a (10-10)-oriented Sn2TaTi3 surface (No. 164) (film 8.1 angstroms in thickness) was studied in hybrid DFT (HSE06), where its density of states within about 0.2 eV of the Fermi level equals 0.745 states/eV per atom.
a (100)-oriented CsI5Rb4 surface (No. 71) (film 7.8 angstroms in thickness) was studied in HISS+SOC (remark: doubtful: it includes the strain energy of another functional's geometry), where its surface energy equals 0.17 J/m².
GaIn3S4Te2 (No. 8) was studied in HISS, where its density of states within about 0.4 eV of the Fermi level equals 0.012 states/eV per atom.
Platinum incorporated on the cadmium sublattice (PtCd) in NaCl-type cadmium selenide (on 1 of 27 sublattice sites) was studied in optB88-vdW (remark: doubtful: it includes the strain energy of another functional's geometry), where its substitution energy equals 0.68 eV.
Within DFT (PBEsol), Au3Ba4 (No. 2) (remark: doubtful: it relaxed to a cell whose proportions differ from the given one's by over 8%) is found to have a lowest optical phonon at the zone centre (negative if imaginary) of 29.36 cm⁻¹.
Within TM, a neutral Sr vacancy in LiSr4B3N6 (Im-3m) (28-atom cell) (remark: doubtful: the moment doesn't fit the electron count, so bands are partly filled on this k-mesh) is found to have a net spin moment of the cell of 1.778 μB and a largest spin moment on one atom of 0.124 μB.
ScAg8 (I4/mmm) was studied in r2SCAN+SOC, where its volume equals 17.7 Å³ per atom.
Hf2NiSi2 (P4/mbm) was studied in DFT (PBEsol), where its elastic constant C33 equals 272.8 GPa, its elastic constant C44 equals 136.2 GPa, its Poisson's ratio (Hill average) equals 0.254, its longitudinal speed of sound in a polycrystal equals 5.458 km/s, its transverse speed of sound in a polycrystal equals 3.133 km/s and its elastic Debye temperature equals 417.2 K.
Within DFT (PBEsol), Pt8Ge (I4/mmm) is found to have an elastic constant C33 of 310.0 GPa, an elastic constant C44 of 75.84 GPa, a Poisson's ratio (Hill average) of 0.402, a longitudinal speed of sound in a polycrystal of 4.119 km/s, a transverse speed of sound in a polycrystal of 1.667 km/s and an elastic Debye temperature of 228.1 K.
Within DFT (r2SCAN), the (010) surface of Hf2ZrTiN4 (C2/m) (4.7 Å film) is found to have a work function of 3.36 eV.
Within GAM, a (100)-oriented AuCd-type NbPt surface (film 9.2 angstroms in thickness) is found to have a work function of 4.53 eV.
Within HSEsol, BiNPr2 (No. 129) is found to have a calculated band gap of 0.00 eV.
Within DFT (PBEsol), Hg substituting for In (site 2 of 3) in Pt3In2 (P63/mmc) (1 in 16) is found to have a density of states within about 0.4 eV of the Fermi level of 0.284 states/eV per atom.
Al8CaMg3 (No. 156) was studied in r2SCAN+SOC, where its density of states within about 0.4 eV of the Fermi level equals 0.409 states/eV per atom.
Within DFT (PBEsol), a (110)-oriented BiScSe surface (No. 129) (film 5.4 angstroms in thickness) is found to have a work function of 3.56 eV.
Within DFT (r2SCAN), scandium incorporated on the niobium sublattice (ScNb) in C3Hf2Nb (No. 164) (on 1 of 4 sublattice sites) is found to have a substitution energy of -0.44 eV.
Within DFT (r2SCAN), a (110)-oriented film of Al2CrMn (~10 Å thick) is found to have a work function of 4.58 eV.
Mercury incorporated on the indium sublattice (HgIn) (next to 2 Ir) in BaIn4Ir (No. 51) (on 1 of 16 sublattice sites) was studied in DFT (r2SCAN), where its substitution energy equals 0.68 eV.
A neutral manganese monovacancy (VMn) in B2MnMo4Si (No. 69) (cell size N_atoms = 32) was studied in DFT (PBEsol) (remark: not the ground state), where its density of states within about 0.4 eV of the Fermi level equals 0.617 states/eV per atom, its spin polarisation near the Fermi level equals 13.55 %, its net spin moment of the cell equals 6.233 μB and its largest spin moment on one atom equals 1.942 μB.
A neutral platinum monovacancy (VPt) (next to 8 Al, 5 Pt and 1 Ru) in Al4Pt2RhRu (No. 99) (cell size N_atoms = 32) was studied in TM, where its density of states within about 0.4 eV of the Fermi level equals 0.309 states/eV per atom.
AgInSeTe (No. 7) was studied in hybrid DFT (HSE06), where its energy of mixing from AgInSe2 and AgInTe2 in the Pna21 structure equals 9.052 meV/atom.
Within N12, magnesium incorporated on the titanium sublattice (MgTi) in Au2Ti (No. 139) (Mg doping level: 11.1%) is found to have a density of states within about 0.4 eV of the Fermi level of 0.727 states/eV per atom, a net spin moment of the cell of 0.001 μB and a largest spin moment on one atom of 0.000 μB.
Within PBEsol+DMFT, a neutral palladium monovacancy (VPd) in GaMnPd2 (No. 139) (cell size N_atoms = 32) is found to have a largest lasting moment of a d shell in the paramagnet of 3.923 μB and a largest instantaneous moment of a d shell of 4.012 μB.
A two-dimensional crystal of BrI2La (No. 63) (1-layer) was studied in rVV10, where its energy of formation equals -1.98 eV per atom.
Within mBEEF, a neutral lead monovacancy (VPb) (site 3 of 3) in CdPb6Te7 (No. 139) (28-atom supercell, referenced to the pure elements) (remark: doubtful: it includes the strain energy of another functional's geometry) is found to have a defect formation energy of 2.15 eV.
Within TASK, antimony incorporated on the selenium sublattice (SbSe) (site 4 of 6) in a sheet of Hf4S4Se6Zr (Sb doping level: 8.33%) (remark: doubtful) is found to have a work function of 5.61 eV.
A neutral sulfur monovacancy (VS) (site 1 of 2) in Cd3S2Te (No. 156) (cell size N_atoms = 24) was studied in hybrid DFT (HSE06), where its calculated widest gap near the Fermi level equals 0.919 eV and its calculated gap between filled and empty levels equals 0.919 eV.
A neutral rhodium monovacancy (VRh) in CaMg2Rh (No. 62) (cell size N_atoms = 32) was studied in AM05, where its density of states within about 0.4 eV of the Fermi level equals 0.523 states/eV per atom.
Within LAK, CoNiPtSi6 (No. 156) is found to have a density of states within about 0.4 eV of the Fermi level of 0.152 states/eV per atom.
As measured, Bi2Te3 (R-3m) has a hole mass of 0.2 m_e (300 K). Within rVV10, bismuth telluride (No. 62) is found to have a hole mass (harmonic mean over directions) of 0.160 m_e.
Within DFT (r2SCAN), a (100)-oriented Cu8Ge surface (No. 139) (film 11.4 angstroms in thickness) is found to have a surface energy of 1.62 J/m².
Bismuth incorporated on the platinum sublattice (BiPt) in platinum diselenide (No. 166) (on 1 of 8 sublattice sites) was studied in r2SCAN+rVV10, where its substitution energy equals 1.26 eV.